HSE06 on r2SCAN geometries gives a Zn atom (bonded to 4 O; 3.93 Å from the defect) at an O vacancy holding one H (charge -1; as H on metal; the missing O was bonded to 4 Zn; nearest metals Zn at 1.7 Å, Zn at 1.8 Å, Zn at 1.9 Å, Zn at 2.1 Å and Zn at 3.2 Å) in a-In-Zn-O (cation ratio In:Zn = 1:5) (remark: such values missed their lab check; a learned potential made the glass; it may ionize in a larger cell; metals trap two of the electrons, and in HSE06 such forms are almost never as stable as charge +1) a ⁶⁷Zn C_Q of 12.9 MHz.

r2SCAN predicts that a Zn atom (bonded to 4 O; 2.94 Å from the defect) at an O vacancy with one H 2.9 Å away (charge -1; as H on metal; the missing O was bonded to 1 Ga and 3 Zn; the metals nearest to the vacant site are Zn at 1.7 Å, Ga at 1.7 Å, Zn at 1.7 Å, Zn at 2.6 Å and Zn at 2.9 Å) in non-crystalline In–Ga–Zn oxide with [In]:[Ga]:[Zn] = 1:3:6 (remark: such values missed their lab check; a learned potential made the glass; metals trap two of the electrons, and in HSE06 such forms are almost never as stable as charge +1) has a ⁶⁷Zn C_Q of 25.7 MHz and an asymmetry parameter of the nuclear quadrupole interaction of 0.39.

r2SCAN predicts that a Zn atom (bonded to 5 O at 1.88 to 2.32 Å) in non-crystalline In–Ga–Zn oxide with [In]:[Ga]:[Zn] = 2:1:3 (quenched, defect-free, sample ID 6) (remark: such values missed their lab check; a learned potential made the glass) has a ⁶⁷Zn C_Q of -31.3 MHz and an asymmetry parameter of the nuclear quadrupole interaction of 0.42.

LAK on r2SCAN geometries predicts that a Zn atom (bonded to 4 O; 3.48 Å from the defect) at interstitial H (charge -1; as H on metal; nearest metals Zn at 1.6 Å, In at 1.9 Å, Ga at 3.4 Å, Zn at 3.5 Å and Zn at 3.5 Å) in amorphous In-Ga-Zn oxide (In:Ga:Zn = 2:1:2) (remark: such values missed their lab check; a learned potential made the glass; usually not the lowest form at this charge) has a ⁶⁷Zn C_Q of 19.0 MHz.

HSE06 on r2SCAN geometries gives a Zn atom (bonded to 4 O; to 5 O without the defect; 3.76 Å from the defect) at an O vacancy holding one H (charge -1; as H on metal; the missing O was bonded to 4 Zn; nearest metals Zn at 1.8 Å, Zn at 1.9 Å, Zn at 2.1 Å, Zn at 2.1 Å and Ga at 3.5 Å) in non-crystalline In–Ga–Zn oxide with [In]:[Ga]:[Zn] = 5:1:6 (remark: such values missed their lab check; a learned potential made the glass; it may ionize in a larger cell; metals trap two of the electrons, and in HSE06 such forms are almost never as stable as charge +1) a ⁶⁷Zn C_Q of -18.9 MHz.

LAK on r2SCAN geometries predicts that a Zn atom (bonded to 5 O; 3.51 Å from the defect) at an O vacancy holding one H (charge -1; as H on metal; the missing O was bonded to 2 In and 2 Zn; nearest metals Zn at 1.9 Å, In at 1.9 Å, Zn at 2.4 Å, In at 2.6 Å and Zn at 3.0 Å) in amorphous In-Zn oxide (In:Zn = 1:2) (remark: such values missed their lab check; a learned potential made the glass; it may ionize in a larger cell; metals trap two of the electrons, and in HSE06 such forms are almost never as stable as charge +1) has a ⁶⁷Zn C_Q of -16.0 MHz.

HSE06 on r2SCAN geometries predicts that a Zn atom (bonded to 4 O; 3.74 Å from the defect) at an O vacancy (charge +2; the missing O was bonded to 2 Ga and 1 Zn; nearest metals Ga at 2.7 Å, Ga at 3.2 Å, Ga at 3.3 Å, Zn at 3.4 Å and Ga at 3.5 Å) in a-Ga-Zn-O (cation ratio Ga:Zn = 1:1) (remark: such values missed their lab check; a learned potential made the glass; includes a lasting rearrangement of the glass) has a ⁶⁷Zn C_Q of 26.6 MHz.

HSE06 on r2SCAN geometries gives a Zn atom (bonded to 4 O; 3.84 Å from the defect) at interstitial H (charge -1; as a hydroxyl; nearest metals Zn at 2.5 Å, Zn at 2.5 Å, Zn at 2.6 Å, Zn at 2.6 Å and Zn at 2.9 Å) in a-Ga-Zn-O (cation ratio Ga:Zn = 1:5) (remark: such values missed their lab check; a learned potential made the glass; it may ionize in a larger cell; metals trap two of the electrons, and in HSE06 such forms are almost never as stable as charge +1; includes a lasting rearrangement of the glass; the sign means little, as η is near 1) a ⁶⁷Zn C_Q of -17.4 MHz.

r2SCAN predicts that a Zn atom (bonded to 4 O; 3.38 Å from the defect) at an O vacancy holding two H (charge +2; as one H on metal and a hydroxyl; the missing O was bonded to 1 Ga and 3 Zn; nearest metals Ga at 1.7 Å, Zn at 2.1 Å, Zn at 2.3 Å, Zn at 2.9 Å and Ga at 3.4 Å) in a-Ga-Zn-O (cation ratio Ga:Zn = 1:2) (remark: such values missed their lab check; a learned potential made the glass) has a ⁶⁷Zn C_Q of 20.8 MHz and an asymmetry parameter of the nuclear quadrupole interaction of 0.68.

r2SCAN predicts that a Zn atom (bonded to 4 O; 3.98 Å from the defect) at an O vacancy with one H 2.9 Å away (charge -1; as H on metal; the missing O was bonded to 2 In, 1 Ga and 1 Zn; the metals nearest to the vacant site are Ga at 1.6 Å, In at 1.9 Å, Zn at 2.3 Å, In at 2.3 Å and Zn at 3.0 Å) in non-crystalline In–Ga–Zn oxide with [In]:[Ga]:[Zn] = 2:1:1 (remark: such values missed their lab check; a learned potential made the glass; it may ionize in a larger cell; metals trap two of the electrons, and in HSE06 such forms are almost never as stable as charge +1; the sign means little, as η is near 1) has a ⁶⁷Zn C_Q of -12.5 MHz and an asymmetry parameter of the nuclear quadrupole interaction of 0.95.

r2SCAN predicts that a Zn atom (bonded to 4 O; 2.73 Å from the defect) at an O vacancy holding two H (charge 0; as two H on metals; the missing O was bonded to 4 Zn; nearest metals Zn at 1.7 Å, Zn at 2.0 Å, Zn at 2.5 Å, Zn at 3.1 Å and Zn at 3.4 Å) in a-In-Zn-O (cation ratio In:Zn = 1:3) (remark: such values missed their lab check; a learned potential made the glass; includes a lasting rearrangement of the glass) has a ⁶⁷Zn C_Q of -18.9 MHz and an asymmetry parameter of the nuclear quadrupole interaction of 0.72.

LAK on r2SCAN geometries gives a Zn atom (bonded to 4 O; 3.57 Å from the defect) at an O vacancy (charge 0; the missing O was bonded to 3 In; nearest metals In at 1.6 Å, In at 2.0 Å, In at 2.1 Å, Zn at 3.6 Å and Zn at 3.6 Å) in a-In-Zn-O (cation ratio In:Zn = 2:1) (remark: such values missed their lab check; a learned potential made the glass; the sign means little, as η is near 1) a ⁶⁷Zn C_Q of 20.4 MHz.

HSE06 on r2SCAN geometries gives a Zn atom (with a share of the trapped electrons; neighbours O at 1.99, 2.06 and 2.12 Å; nearest metal Zn at 2.38 Å; 4.31 Å from the defect) at interstitial H (charge -1; as a hydroxyl; nearest metals Ga at 2.4 Å, Zn at 2.6 Å, Zn at 2.7 Å, Zn at 3.1 Å and Ga at 3.2 Å) in a-Ga-Zn-O (cation ratio Ga:Zn = 2:1) (remark: such values missed their lab check; a learned potential made the glass; metals trap two of the electrons) a ⁶⁷Zn C_Q of -14.8 MHz and an asymmetry parameter of the nuclear quadrupole interaction of 0.27.

HSE06 on r2SCAN geometries predicts that a Zn atom (bonded to 4 O at 1.94 to 2.04 Å) in a-In-Zn-O (cation ratio In:Zn = 5:1) (quenched, defect-free, sample ID 5) (remark: such values missed their lab check; a learned potential made the glass; the sign means little, as η is near 1) has a ⁶⁷Zn C_Q of 15.4 MHz.

r2SCAN gives a Zn atom (bonded to 4 O at 1.94 to 2.04 Å) in amorphous In-Ga-Zn oxide (In:Ga:Zn = 3:2:1) (defect-free, quenched sample 6) (remark: such values missed their lab check; a learned potential made the glass) a ⁶⁷Zn C_Q of -9.4 MHz and an asymmetry parameter of the nuclear quadrupole interaction of 0.29.

r2SCAN predicts that a Zn atom (bonded to 4 O; 3.39 Å from the defect) at an O vacancy (charge +2; the missing O was bonded to 1 In and 2 Zn; nearest metals Zn at 2.0 Å, In at 2.1 Å, Zn at 2.4 Å, Zn at 3.4 Å and Zn at 3.4 Å) in a-In-Zn-O (cation ratio In:Zn = 1:1) (remark: such values missed their lab check; a learned potential made the glass; includes a lasting rearrangement of the glass) has a ⁶⁷Zn C_Q of 32.6 MHz and an asymmetry parameter of the nuclear quadrupole interaction of 0.75.